In-Ga-O in the amorphous phase (In:Ga at. ratio 1:5), O atom (bonded to 2 In and 2 Ga; to 1 In and 2 Ga without the defect; 3.98 Å from the defect) at an O vacancy holding two H (charge +2; as one H on metal and a hydroxyl; the missing O was bonded to 3 Ga; nearest metals Ga at 2.0 Å, Ga at 2.2 Å, Ga at 2.6 Å, Ga at 3.2 Å and Ga at 3.4 Å)
functional: HSE06 on r²SCAN geometries
remark: such values missed their lab check; a learned potential made the glass; the sign means little, as η is near 1
C_Q(¹⁷O): 2.22 MHz

gaseous Mo(iPrCp)2H, name: hydridobis(isopropylcyclopentadienyl)molybdenum
functional: ωB97M-V//ωB97X-D3(BJ)
energy change of the anion on relaxation from the neutral geometry: -0.06 eV

MoF$_6$ on clean Mo(110), non-dissociative adsorption, θ = 0.89 nm⁻²
functional: r²SCAN+rVV10
remark: at best metastable, as a reacted form is lower in r2SCAN+rVV10
deformation energy of the substrate: 0.20 eV
adsorbate distortion energy: 3.28 eV
interaction energy (E$_{int}$) of the distorted fragments, adsorbate and surface: -6.91 eV
nonlocal dispersion contribution to the adsorption energy: -0.42 eV

pristine (001) facet of C54-type TiSi$_2$, surface Ti atom (bonded to 8 Si, and to F of the adsorbate; 0.1 Å above the adsorbate-free surface's top heavy atom; one of 2 alike) beside intact adsorbed BF3, adsorption density 0.64 nm⁻²
functional: RPBE ΔSCF on r²SCAN+rVV10 geometries
remark: its lab check passed, but had no case like this; the thin slab distorts; the surface is metastable, as it has a lower form; its calibration, in a metal, may not carry over
Ti 2p3/2 core-electron binding energy (CEBE) from E$_F$ on a scale anchored to one measured line: 454.11 eV

diamond cubic Si, interstitial Ru atom ($\mathrm{Ru_{i}}$), charge 0, spin 1, about Td symmetry, nucleus: Si with 4 Si at 2.36 Å, 6.08 Å from the atom with the most spin, mean of 24 alike
functional: r²SCAN on HSE06 geometries
∫(ρ↑ − ρ↓) dV over the atom's Voronoi cell: 0.004 electrons

2H-WS$_2$ (space group P63/mmc) with P replacing 2.08% of the S atoms (7.7×10²⁰ cm⁻³), bulk layered structure, periodically repeated neutral impurities, r2SCAN+rVV10 lattice of the pure host, spin-orbit coupling not included
functional: TASK on r²SCAN+rVV10 geometries
remark: the same calculation in HSE06 missed its lab check
hole optical effective mass along c from the rigid bands of the pristine host at equal carrier density: 0.923 m₀
m$_{opt}$,⊥c of the pristine host under rigid-band hole doping to the same carrier concentration: 0.698 m₀

thermal ALD of Mo3Si on Si-terminated Mo3Si(110) from MoO2Cl2, then SiCl4, then H2, doses: 10 Pa for 2 s then 100 Pa for 10 s then 100 Pa for 10 s, with 5 s purges
functional: a mean-field microkinetic model on rev-vdW-DF2 (worse than guessing on published processes)
remark: this model missed its lab check; saturation is unsure, as dense layers rebuild the surface; self-limited growth, with solid SiO2 favoured
net growth per cycle of molybdenum at a deposition temperature of 300 °C: 0.67 atoms/nm²
net growth per cycle of silicon at a deposition temperature of 300 °C: 0.24 atoms/nm²
net growth per cycle of molybdenum at a deposition temperature of 400 °C: 0.99 atoms/nm²
net growth per cycle of silicon at a deposition temperature of 400 °C: 0.37 atoms/nm²

substitutional N on the O site in amorphous Ga-Zn-O (Ga:Zn = 1:1), at an O site with original Ga–O bond lengths of 1.88, 1.88 and 1.97 Å
functional: HSE06 hybrid DFT
remark: a learned potential made the glass; not checked against measurements, and a related check on crystals missed; a single hole may be bound too weakly; one site in one model
effective correlation energy U: 0.37 eV

the aqueous cleavage of the Si-C bond of Si(OH)2F-CH3 (a cluster model of a low-k organosilicate) by F⁻, 3 further explicit waters, etchant at 1 mol/L, associative path
functional: ωB97M-V/C-PCM//B3LYP-D4
remark: this method missed its lab check
free energy of the pre-reaction complex with respect to the isolated reactants at 25 °C: 10.3 kJ/mol
Gibbs free energy of the first transition state (Si-F bond formation) relative to the separated reactants at 25 °C: 34.4 kJ/mol
ΔG(INT) vs. separated reactants (adduct, 25 °C): 15.0 kJ/mol
Gibbs free energy of TS2 (Si–C bond cleavage with 2 H transfers) relative to the separated reactants at 25 °C: 162.7 kJ/mol
free energy of the product complex with respect to the isolated reactants at 25 °C: -89.2 kJ/mol

interstitial hydrogen in amorphous Ga$_2$O$_3$
functional: HSE06 hybrid DFT
remark: a learned potential made the glass; not checked against measurements
σ of the lowest one-hop proton barrier to another O over sites, charge +1: 0.20 eV
standard deviation over sites of the lowest single-hop barrier, charge -1, from H on metal to a hydroxyl: 0.42 eV

free-standing HfO$_2$ slab (parent phase: tetragonal P42/nmc, orientation: (101), cation layers: 5), Miller indices referred to a 3.6 × 3.6 × 5.2 Å cell, 5 H$_2$O adsorbed per 45 Å² surface cell on each side
functional: r²SCAN+rVV10
remark: not checked against measurements; it may have no barrier to the lower form; some molecules are loosely bound and turn easily; sensitive to the arrangement of H; only metastable; the k-mesh can miss a band edge
IP (average of both sides): 6.63 eV
average electron affinity (EA) of the top and bottom surfaces: 1.80 eV
calculated energy band gap (counting any surface states): 4.8 eV

the gas-phase abstraction Ir(MeCp)(chd) + NH2 → Ir(cyclo[C(CH2)CHCHCHCH])(chd) + NH3, chd: 1,3-cyclohexadiene
functional: transition-state theory with Eckart tunneling on PBE0-D3(BJ)//ωB97X-D3(BJ)
remark: not checked against measurements
log10 rate constant (cm3 molecule-1 s-1, 100 °C, high-P limit): -15.0
log10 rate constant (cm3 molecule-1 s-1, 200 °C, high-P limit): -14.8
log10 rate constant (cm3 molecule-1 s-1, 300 °C, high-P limit): -14.6
log10 rate constant (cm3 molecule-1 s-1, 400 °C, high-P limit): -14.4